With r2SCAN, we obtain for K2La2Ti3O10 in I4/mmm an electrons per atom (filled shells, K 3p) of 6.0, a band centre from the valence band top (filled shells, K 3p) of -11.65 eV, an electrons per atom (filled shells, La 5d) of 1.1, a band centre from the valence band top (filled shells, La 5d) of -2.66 eV, an electrons per atom (filled shells, La 4f) of 0.2 and a band centre from the valence band top (filled shells, La 4f) of -1.61 eV. With r2SCAN, we obtain for Zn2RhNb in Pmmn a colour CIELAB (L*) of 79, a colour CIELAB (a*) of 1, a colour CIELAB (b*) of 7 and a colour CIELAB (C*) of 7. Calculations on In3ZnY3 in C2/m with r2SCAN yield a states at the Fermi level per eV per atom of its element (Y 4d) of 0.77, a states at the Fermi level per eV per atom of its element (Zn 3d) of 0.011, a states at the Fermi level per eV per atom of its element (In 5s) of 0.014 and a states at the Fermi level per eV per atom of its element (In 5p) of 0.24. With r2SCAN+rVV10, we obtain for Rb4CuAuAs2 in C2/m a field gradient Vzz (Rb) of -3.06 ×10²¹ V/m², a field gradient's asymmetry (Rb) of 0.38, a quadrupole coupling size (Rb) of 9.89 MHz, a highest NQR line (Rb) of 5.07 MHz, a field gradient Vzz (Cu) of -8.63 ×10²¹ V/m² and a field gradient's asymmetry (Cu) of 0.01.